Computed values

crystal, space group, case, method, result
TiAg₂Al, P4/mmm, -, HISS, density of states within about 0.2 eV of the Fermi level 0.340 states/eV per atom; spin polarisation near the Fermi level 2.38 %; shear modulus (Hill average) 33.38 GPa; Young's modulus (Hill average) 89.90 GPa; elastic constant C11 157.8 GPa; elastic constant C12 46.55 GPa
Sc₂PtPdGa₂, P6̄m2, -, HSEsol, density of states within about 0.2 eV of the Fermi level 0.300 states/eV per atom
IrCuCdGa, I4̄m2, -, DFT-r2SCAN, density of states within about 0.2 eV of the Fermi level 0.346 states/eV per atom; mean Fermi velocity 7.088 10⁵ m/s
V₄W, I4/m, -, GAM, density of states within about 0.2 eV of the Fermi level 1.446 states/eV per atom
Bi2O2Te, I4/mmm, "+1% uniaxial strain along [110], other dimensions held", TM, density of states within about 0.2 eV of the Fermi level 0.051 states/eV per atom
B19 TiAu, -, -, PBEsol+SOC, "density of states within about 0.2 eV of the Fermi level 0.912 states/eV per atom; largest orbital moment on one atom, in size 0.007 μB"
CoPd₂, C2/m, ferromagnetic configuration, PBEsol+SOC, "density of states within about 0.2 eV of the Fermi level 1.022 states/eV per atom; largest spin moment on one atom 2.002 μB; largest orbital moment on one atom, in size 0.078 μB"
CaCu3Si2, P6/mmm, -, r²SCAN+rVV10, density of states within about 0.2 eV of the Fermi level 0.342 states/eV per atom
Fe₂NiPb, P4/mmm, -, DFT-PBEsol, density of states within about 0.2 eV of the Fermi level 0.737 states/eV per atom; mean Fermi velocity 2.827 10⁵ m/s; spin polarisation near the Fermi level -25.44 %; shear modulus (Hill average) 46.08 GPa; Young's modulus (Hill average) 125.3 GPa; elastic constant C11 192.9 GPa
Fe₅Pt₄Pd, Pmmm, at 12 GPa, r²SCAN-L, density of states within about 0.2 eV of the Fermi level 0.557 states/eV per atom; spin polarisation near the Fermi level -41.38 %; largest spin moment on one atom 2.889 μB
MgLa₃Mn, Pm3̄m, -, DFT-PBEsol, density of states within about 0.2 eV of the Fermi level 1.172 states/eV per atom
ZrNiGe, P4/nmm, -, PBEsol+SOC, density of states within about 0.2 eV of the Fermi level 0.536 states/eV per atom
gamma-MoC, P-6m2, -0.75% biaxial strain in the (0001) plane, SCAN, "density of states within about 0.2 eV of the Fermi level 0.194 states/eV per atom; mean Fermi velocity 5.848 10⁵ m/s; energy relative to the unstrained cell 3.261 meV/atom; mean in-plane stress, positive in tension -6.231 GPa"
Rh₇Al, Fm3̄m, -, DFT-r2SCAN, density of states within about 0.2 eV of the Fermi level 0.944 states/eV per atom; shear modulus (Hill average) 146.2 GPa; Young's modulus (Hill average) 370.5 GPa; elastic constant C11 398.6 GPa; elastic constant C12 198.4 GPa; elastic constant C44 188.5 GPa
Mn₅Co, P6̄2m, -, r²SCAN+rVV10, density of states within about 0.2 eV of the Fermi level 1.184 states/eV per atom
ZrGe2, P6222, -, DFT-PBEsol, density of states within about 0.2 eV of the Fermi level 0.400 states/eV per atom